First-principles data

| formula | system | functional | remark | coverage-induced shift of the transition-state energy from its clean-surface value, both relative to the gas phase [eV] |
|---|---|---|---|---|
| the reaction Rh(acac)(cod)* → Rh(cod)* + acac* on Rh(111) precovered with 4.5 C2H5 per nm² | 1.57 nm² cell, acac: acetylacetonate, cod: 1,5-cyclooctadiene | RPBE//rev-vdW-DF2 | the barrier may be too high, as the path starts above the reactants' lowest state; it binds differently on the clean surface; the clean surface's value is doubtful | 4.85 |
| the reaction CH3OH* → CH2OH* + H* on Ir(111) precovered with 1.9 (Cp) per nm² | 1.61 nm² cell | r2SCAN+rVV10//rev-vdW-DF2 | the same calculation in rev-vdW-DF2 missed its lab check on clean surfaces' barriers; the layer has a lower arrangement that the search missed; it binds differently on the clean surface; the clean surface's cell may differ in width | 0.18 |
| reaction Ni(CH2CHCH2)(Cp)* → Ni(cyclo[CCHCHCHCH])(CH2CHCH2)* + H* on Ni/Si-terminated NiSi(111) precovered with 5.2 Cl per nm² | cell cross-section 1.16 nm^2 | rev-vdW-DF2 | this method missed its lab check on clean surfaces' barriers; the layer rearranges into a higher form than its reference, and a lower one may exist; the search may have missed a lower arrangement of the layer; it binds differently on the clean surface | 1.25 |
| AlH3(N(CH3)3)(a) → AlH3(a) + N(CH3)3(a) over Ru (0001) at an O precoverage of 9.8 per nm² | cell cross-section 1.02 nm^2 | r2SCAN+rVV10//rev-vdW-DF2 | the same calculation in rev-vdW-DF2 missed its lab check on clean surfaces' barriers; the barrier may be too high, as the path starts above the reactants' lowest state | 0.66 |